{"formula": "NV⁻ in 3C-SiC with cap Sn and side C at (+2, +2, −2)% strain", "xc": "PBE (216 sites)", "spin-Hamiltonian parameter D [MHz]": 649.4, "transverse ZFS E [MHz]": 266, "Fermi contact hyperfine coupling a of ¹³C at C1 [MHz]": 49.0}
{"formula": "SiO2: α-quartz with 1 N and 2 Si added, and 1 O removed, in charge state −1, structure 1e2bec", "xc": "PBEsol", "total energy change from the initial state [eV]": -1.71}
{"formula": "Zn2GaAl3O8", "sg": "R-3m", "xc": "r2SCAN", "energy gain upon hole self-trapping [eV]": 0.29, "hole polaron level depth (ε_pol − E_VBM) [eV]": 0.98}
{"formula": "NiSi2-contacted silicon with the Pt-first A-type interface and 1/3 Sb occupancy of plane 0 at a doping level of 3×10²⁰/cm³", "xc": "PBEsol interface lineup with HSE06 bulk band edges including spin-orbit coupling", "ΦBn [eV]": 0.500}